First-principles data

bare Ir(111), Cl atom (bonded to 2 Ir of the surface) of the adsorbed product of the step MoCl4* → MoCl3* + Cl* (earlier: MoCl5 dissociates at its bond to Cl), coverage 0.98 per nm² by r²SCAN ΔSCF on r²SCAN+rVV10 geometries (remark: its lab check passed, but had no case like this; the product may have lower forms) -> Cl 2p3/2 BE (vs. EF, one-point calibration to experiment) 198.08 eV
non-crystalline In-Zn oxide of metal composition In:Zn = 2:1, O atom (bonded to 3 In and 1 Zn; 3.12 Å from the defect) at an O vacancy holding one H (charge -1; as H on metal; the missing O was bonded to 3 In; nearest metals In at 1.7 Å, In at 2.3 Å, In at 2.5 Å, In at 3.0 Å and In at 3.0 Å) by r2SCAN meta-GGA (remark: such values missed their lab check; a learned potential made the glass; the structure isn't a minimum in HSE06; it may ionize in a larger cell; metals trap two of the electrons, and in HSE06 such forms are almost never as stable as charge +1) -> ¹⁷O quadrupole coupling C_Q (eQV_zz/h) -2.71 MHz, EFG asymmetry parameter η 0.30
Q³ α-cristobalite SiO2(101) surface (4.9 SiOH nm⁻²), band of the bend of OH bonded to Si (the higher in wavenumber of 2 such; one mode per cell) at the reacting site after the step O-SiMe3* + ZnEt2 → O-ZnEt* + SiMe3Et (earlier: SiMe3(NMe2) binds at O-H and loses NMe2 as HNMe2), computational cell 1.6 nm² in area by DFT (PBEsol) (remark: not checked against measurements; the product may have lower forms; rough, from few k-points) -> infrared band strength per cell, summed over the two in-plane axes 63 km/mol
non-crystalline Ga-Zn oxide of metal composition Ga:Zn = 1:1, O atom (bonded to 2 Ga and 1 Zn; 3.46 Å from the defect) at interstitial H (charge -1; as H on metal; nearest metals Zn at 1.7 Å, Zn at 1.7 Å, Ga at 3.1 Å, Ga at 3.2 Å and Ga at 3.4 Å) by r2SCAN meta-GGA (remark: not checked against measurements; a learned potential made the glass; usually not the lowest form at this charge; without the cell's charged background, about 0.2 eV higher per unit of positive charge; with the core hole its sign may differ) -> initial-state contribution to the O 1s binding energy shift from the average over O atoms in the defect-free film -0.40 eV, O 1s BE shift (initial state only, same atom, defective minus pristine) -0.06 eV
amorphous GeSe2, reaction Ge-Se + H2S → Ge-SH + H-Se of one molecule with one Ge-Se bond, at one 2.39 Å bond picked as typical, with the attacked Ge bonded to 4 Se, and the leaving Se to 1 Se and 1 Ge at an angle of 102° to the bond by r²SCAN on r²SCAN+rVV10 geometries (remark: barely checked against measurements; a learned potential made the glass; probably about 0.2 eV too low, to judge by coupled cluster on molecules; the highest of 3 saddles) -> E_act with respect to the molecule's most favorable state next to the bond 0.65 eV
interstitial Ti atom in a-SiOₓ (x = 1.5), charge q = 0, average of all cells by r²SCAN+rVV10 on r²SCAN geometries (remark: not checked against measurements; the glass is a bond-switching model; charge or spin leaves the guest in some cells; a lower path may be missing) -> diffusion barrier for 10 Å of travel starting at the global-minimum site 2.23 eV
product complex of the gas-phase reaction Hf(CH3O)(MeCp)2(CH3) + SiH(NH2)3 → HfH(MeCp)2(CH3) + Si(NH2)3(OCH3), singlet; second reactant: a molecular model of a hydride on nitride; surface modeled: silicon nitride by r²SCAN-D4//ωB97X-D3(BJ) (remark: not checked against measurements) -> ΔH(298 K) relative to separated reactants 4.0 kJ/mol
reaction TiCpCl3* → TiCpCl2* + Cl* on Al-terminated γ-TiAl(110) precovered with 7.3 CH3 per nm², slab area 1.37 × 10⁻¹⁴ cm² per cell by rev-vdW-DF2 (remark: this method missed its lab check on clean surfaces' barriers; the surface itself rearranges; counts from the reactant's rearranged layer; any barrier to entering the layer is left out) -> transition-state energy relative to the gas-phase reactant 0.22 eV
Si-I, Sb_Si-C_i associate, ground-state structure at each charge state q by DD-r²SCAN -> minimum eigenvalue of the elastic dipole tensor P(q = +1), electron chemical potential at the VBM (positive for a defect that expands the host) 3.7 eV, elastic dipole P_mid (intermediate eigenvalue, positive for outward expansion of the crystal), charge +1, EF = VBM 11.6 eV, highest principal component of the elastic dipole tensor, P_max (charge state +1, Fermi level at the valence band maximum, positive for expansion of the host) 22.9 eV
an O vacancy near the interface of Al2O3 on As-terminated In0.5Ga0.5As(001), 1.8 Å into the amorphous Al2O3 from interface 1, the upper As-terminated (001) face of In0.5Ga0.5As against Al2O3, at a site bonded to 4 Al, Fermi level at the VBM of In0.5Ga0.5As, against O2 molecules by HISS (remark: one site in one model; the carrier is trapped on other atoms nearby; not checked against measurements) -> ΔEf, charge state +1 6.78 eV
wurtzite BeO, V_O, M_tot = 1 μ_B at q = -1, M_tot = 0 μ_B at q = -2 by r²SCAN + one-dimensional multiphonon theory with HSE06 coupling (remark: one charge is never the lowest (negative U); such values missed their lab check badly, and real capture can be far faster) -> σn (direct multiphonon, 300 K, q = -1) 1.8e-22 cm²
tellurantimony (Sb2Te3), Li_i by r²SCAN+rVV10 with HSE06 band edges (remark: a lower state may be missing; this method missed its lab check) -> maximum stable charge state, q_max 1 e, lower limit of the stable charge states 0.00 e
alpha-Al2O3 (R-3c, no. 167), Ca_Al-F_O associate, charge +2, spin 1, about C1 symmetry, nucleus: F with 2 Al at 1.84 to 2.01 Å and 1 Ca at 2.10 Å, part of the defect, 5.7 Å from the atom with the most spin by HSE06 hybrid DFT -> N↑ − N↓ in the atom's Voronoi cell 0.000 electrons
m-HfO2, F_O-Lu_Hf associate, charge +1, spin 1/2, on the O site with 3 Hf at a mean 2.08 Å, about C1 symmetry, nucleus: Lu with 6 O at 2.14 to 2.38 Å and 1 F at 2.22 Å, part of the defect, 2.38 Å from the atom with the most spin by HSE06 hybrid DFT (remark: the isotropic part lacks core polarization) -> smallest-magnitude principal ¹⁷⁵Lu hyperfine value -7.52 MHz, principal ¹⁷⁵Lu hyperfine value (middle in size) -22.6 MHz, principal ¹⁷⁵Lu hyperfine value (largest in size) -23.6 MHz
bare CoSi2(111) slab whose topmost trilayer is Si–Co–Si, O atom (in C4CoO4; bonded to C, and to Si of the surface) of reacted Co2(CO)8 (split into 2 × C4CoO4 (on Co and Si)), at a coverage of 0.91/nm² by PBEsol ΔSCF on r²SCAN+rVV10 geometries (remark: not checked against measurements; other products may be lower) -> ΔEB(O 1s) + Φ(adsorbate-free surface), relative to the average over 6 O bonded to C in gaseous Co2(CO)8 -2.58 eV
nitrogen in-diffusion at Ru(10-11), weakest-bound N_ads of 7 per cell (10.6 atoms nm⁻²), starting in the first 2.15 Å below the surface and ending 2.15–4.3 Å below it, both at minimum-energy sites, coadsorbates staying on the surface by rev-vdW-DF2 + harmonic transition-state theory (remark: not checked against measurements) -> base-10 logarithm of the rate constant in s⁻¹ at 200 °C -1.5, base-10 logarithm of the rate constant in s⁻¹ at 300 °C 1.1, base-10 logarithm of the rate constant in s⁻¹ at 400 °C 2.9
Nb4N3 (I4/mmm, no. 139), Hf_Nb, most favorable crystallographically distinct site by optB86b-vdW on r²SCAN geometries (remark: not checked against measurements) -> defect formation energy of dissolved Hf, chemical potentials fixed by bulk Hf and bulk Nb -1.05 eV
SiO2 on 4H-SiC(1-100), C atom (bonded to 4 Si at 1.87 to 1.89 Å; 3.2 Å from the defect's centre; 3.7 Å into the 4H-SiC from the interface) at a C vacancy (charge 0; 5.6 Å into the 4H-SiC from the interface) in a stack by HSE06 hybrid DFT (remark: one small model of the interface) -> C IAO charge (ground state) -1.06 e
a-SrTiO3, reaction Ti-O + NH3 → Ti-NH2 + H-O of one molecule with one Ti-O bond, for cleavage of an individual 1.77 Å Ti–O bond chosen for a low-lying transition state, target Ti bearing 5 O, departing O shared by 1 Ti and 3 Sr at 91°, 100° and 147° to that bond by r²SCAN on r²SCAN+rVV10 geometries (remark: the same calculation in r2SCAN+rVV10 missed its lab check on reaction energies; a learned potential made the glass; other bonds change too; the search is unsure in glasses with a metal; the attacked bond doesn't fully break) -> ΔE_rxn (vs. free molecule + empty glass, negative = favourable) 0.33 eV
an antiparallel bilayer of CdCl2 on SnSe2 midway between AbC AcB and AbC BaC stacking, sites lettered from the bottom, anions in capitals, strained to a common lattice by HSE06-D3(BJ) on r²SCAN+rVV10 geometries (remark: not checked against measurements) -> electrostatic potential difference (vacuum above minus vacuum below) 57.5 mV
amorphous In-Ga-Zn oxide (In:Ga:Zn = 1:4:1), Ga atom (with a share of the trapped electrons; neighbours O at 1.86, 1.92 and 1.99 Å; nearest metal Ga at 2.47 Å; 1.73 Å from the defect) at an O vacancy (charge 0; the missing O was bonded to 3 Ga; nearest metals Ga at 1.5 Å, Ga at 1.7 Å, Ga at 2.5 Å, Ga at 3.3 Å and Ga at 3.5 Å) by LAK on r²SCAN geometries (remark: such values missed their lab check; a learned potential made the glass; the sign means little, as η is near 1) -> gallium-71 quadrupolar coupling C_Q -27.6 MHz, EFG asymmetry parameter η 0.89
a single H adatom on bare InAs(110) by transition-state theory on HSE06//r²SCAN+rVV10 with r²SCAN+rVV10's prefactor (remark: the same calculation in r2SCAN+rVV10 missed its lab check on barriers; the program warned about an electronic state) -> hopping rate per path in the second easiest direction at 25 °C 7.6e-08 s⁻¹, hopping rate per path in the second easiest direction at 100 °C 0.00094 s⁻¹, hopping rate per path in the second easiest direction at 250 °C 46 s⁻¹, hopping rate per path in the second easiest direction at 400 °C 19000 s⁻¹
the aqueous half-reaction [GeF(OH)3(H2O)] + 2 e⁻ ⇌ [GeOF(OH)]²⁻ + 2 H2O by DLPNO-CCSD(T)/CBS//B3LYP-D4 plus ωB97M-V/SMD solvation with no outer waters and a literature proton hydration energy (remark: the same calculation in ωB97M-V/SMD missed its lab check; the method's mean absolute error on like measurements is 0.29 V) -> standard-state reduction potential referenced to SHE -1.07 V
zinc-blende ZnS (F-43m, no. 216), Ag_Zn-H_i associate, ground-state structure at each charge state q by r2SCAN meta-GGA (remark: the pair may not be bound; not checked against measurements) -> trap level Et − Ev (0/2−) 2.50 eV, dε(0/-2)/dP, referenced to the VBM -9 meV/GPa, d[EC − ε(0/-2)]/dP 68 meV/GPa